{"formula": "HgBeS₂", "sg": "No. 33", "case": "(100) face, slab thickness = 6.4 Å", "xc": "r²SCAN", "ionization energy [eV]": 6.41}